Mn6Fe7 (R-3m) / DFT (r2SCAN) / calculated density 7.15 g/cc / signed distance to the hull of all other phases (positive above) 34 meV atom⁻¹ / energy of cohesion 3.97 eV atom⁻¹ / electronic DOS g(EF) 0.52 per eV per atom
LaAgTe2 (P2/m) / r²SCAN+rVV10 / calculated density 6.24 g/cc / signed distance to the hull of all other phases (positive above) 68 meV atom⁻¹ / energy of cohesion 4.26 eV atom⁻¹
AlAsS3 (C2/m) / optB86b-vdW / calculated density 3.07 g/cc / signed distance to the hull of all other phases (positive above) 42 meV atom⁻¹
CaLaAlO4 (I4mm) / DFT (r2SCAN) / calculated density 5.30 g/cc / signed distance to the hull of all other phases (positive above) 29 meV atom⁻¹ / energy of cohesion 6.47 eV atom⁻¹
Zn4Te3S (P-43m) / DFT (r2SCAN) / calculated density 5.37 g/cc / signed distance to the hull of all other phases (positive above) 46 meV atom⁻¹ / energy of cohesion 2.57 eV atom⁻¹
WCd7Zn8Sn16Sb32 (P-4) / r²SCANh / calculated density 5.74 g/cc / signed distance to the hull of all other phases (positive above) 53 meV atom⁻¹
TiCoPt (I4mm) / DFT (r2SCAN) / calculated density 11.79 g/cc / signed distance to the hull of all other phases (positive above) 83 meV atom⁻¹ / energy of cohesion 5.62 eV atom⁻¹ / electronic DOS g(EF) 0.52 per eV per atom
Co3Ta4Se12 (P-1) / r²SCAN+rVV10 / calculated density 7.64 g/cc / signed distance to the hull of all other phases (positive above) -8 meV atom⁻¹ / energy of cohesion 4.99 eV atom⁻¹
LiCaAsO4 (Cmcm) / DFT (r2SCAN) / calculated density 3.50 g/cc / signed distance to the hull of all other phases (positive above) 31 meV atom⁻¹ / energy of cohesion 4.87 eV atom⁻¹
HgGaSbTe (R3m) / DFT (r2SCAN) / calculated density 6.76 g/cc / signed distance to the hull of all other phases (positive above) 12 meV atom⁻¹ / energy of cohesion 2.24 eV atom⁻¹
Cu2NiO3 (Pmmn) / DFT (r2SCAN) / calculated density 6.63 g/cc / signed distance to the hull of all other phases (positive above) 44 meV atom⁻¹ / energy of cohesion 4.35 eV atom⁻¹
β-HfNBr / r²SCAN+rVV10 / calculated density 8.23 g/cc / signed distance to the hull of all other phases (positive above) -157 meV atom⁻¹ / energy of cohesion 6.27 eV atom⁻¹
Sr2GaSe4 (P2_1/c) / r²SCAN+rVV10 / calculated density 4.88 g/cc / signed distance to the hull of all other phases (positive above) 30 meV atom⁻¹ / energy of cohesion 4.14 eV atom⁻¹
Hg8Cd7VTe8S8 (P1) / r²SCAN+rVV10 / calculated density 6.56 g/cc / signed distance to the hull of all other phases (positive above) 134 meV atom⁻¹ / energy of cohesion 2.40 eV atom⁻¹
SrAlSiN3 (Cc) / DFT (r2SCAN) / calculated density 4.18 g/cc / signed distance to the hull of all other phases (positive above) 5 meV atom⁻¹ / energy of cohesion 5.54 eV atom⁻¹ [measured: SrAlSiN3 (orthorhombic, Cmc21): density 4.145 g/cm³ (calculated from X-ray cell)]
Ca3Al2As4 (C2/c) / DFT (PBEsol) / calculated density 3.70 g/cc / signed distance to the hull of all other phases (positive above) 8 meV atom⁻¹ [measured: density 3.71 g/cm³ (X-ray density, X-ray diffraction)]
Ce3CuSi2 (Pnma) / DFT (r2SCAN) / calculated density 6.70 g/cc / signed distance to the hull of all other phases (positive above) 25 meV atom⁻¹ / energy of cohesion 4.76 eV atom⁻¹ / electronic DOS g(EF) 1.07 per eV per atom
Sc7Ru2Te2 (Imm2) / r²SCAN+rVV10 / calculated density 5.36 g/cc / signed distance to the hull of all other phases (positive above) 23 meV atom⁻¹ / energy of cohesion 5.11 eV atom⁻¹ / electronic DOS g(EF) 0.56 per eV per atom
Sc5Si6 (Cmmm) / DFT (r2SCAN) / calculated density 3.34 g/cc / signed distance to the hull of all other phases (positive above) 29 meV atom⁻¹ / energy of cohesion 5.14 eV atom⁻¹ / electronic DOS g(EF) 0.37 per eV per atom
Gd12Nb3PO28 (C2/m) / DFT (r2SCAN) / calculated density 7.51 g/cc / signed distance to the hull of all other phases (positive above) 61 meV atom⁻¹ / energy of cohesion 6.88 eV atom⁻¹
CuGeAs2 (I-42d) / DFT (r2SCAN) / calculated density 5.58 g/cc / signed distance to the hull of all other phases (positive above) 31 meV atom⁻¹ / energy of cohesion 3.39 eV atom⁻¹ / electronic DOS g(EF) 0.51 per eV per atom
B2 TiRu (Pm-3m) / DFT (r2SCAN) / calculated density 8.58 g/cc / signed distance to the hull of all other phases (positive above) -266 meV atom⁻¹ / energy of cohesion 6.33 eV atom⁻¹ / electronic DOS g(EF) 0.23 per eV per atom
Rh3Al5 (Cmmm) / DFT (r2SCAN) / calculated density 6.64 g/cc / signed distance to the hull of all other phases (positive above) 106 meV atom⁻¹ / energy of cohesion 5.13 eV atom⁻¹ / electronic DOS g(EF) 0.35 per eV per atom
Ti2GeN (P63/mmc) / DFT (r2SCAN) / calculated density 5.94 g/cc / energy of cohesion 5.81 eV atom⁻¹ / electronic DOS g(EF) 0.497 per eV per atom
La2IrO6 (P2_1/c) / DFT (PBEsol) / calculated density 7.33 g/cc / signed distance to the hull of all other phases (positive above) -15 meV atom⁻¹
ZrSnF6 (P2/c) / r²SCAN+rVV10 / calculated density 5.01 g/cc / signed distance to the hull of all other phases (positive above) -3 meV atom⁻¹ / energy of cohesion 5.32 eV atom⁻¹ [measured: ZrSnF6 (phase not stated): density 4.21 g/cm³ (298 K)]
Mn2RuGe (F-43m) / DFT (r2SCAN) / calculated density 8.71 g/cc / signed distance to the hull of all other phases (positive above) 35 meV atom⁻¹ / energy of cohesion 4.38 eV atom⁻¹ / electronic DOS g(EF) 0.64 per eV per atom
Li2ZnSiS4 (Pna21) / DFT (r2SCAN) / calculated density 2.52 g/cc / signed distance to the hull of all other phases (positive above) -26 meV atom⁻¹ / energy of cohesion 3.82 eV atom⁻¹
Zr5TaSi4 (P4/m) / DFT (r2SCAN) / calculated density 6.85 g/cc / signed distance to the hull of all other phases (positive above) 7 meV atom⁻¹ / energy of cohesion 6.41 eV atom⁻¹ / electronic DOS g(EF) 0.58 per eV per atom
Er2Tl3In3 (Pmmm) / r²SCAN+rVV10 / calculated density 10.94 g/cc / signed distance to the hull of all other phases (positive above) 15 meV atom⁻¹ / electronic DOS g(EF) 0.46 per eV per atom
Ga2Ti2O7 (P2_1/c) / DFT (r2SCAN) / calculated density 4.18 g/cc / signed distance to the hull of all other phases (positive above) 97 meV atom⁻¹ / energy of cohesion 5.84 eV atom⁻¹
EuAu2Hg (Cmcm) / DFT (r2SCAN) / calculated density 13.41 g/cc / signed distance to the hull of all other phases (positive above) 24 meV atom⁻¹ / energy of cohesion 2.97 eV atom⁻¹ / electronic DOS g(EF) 0.64 per eV per atom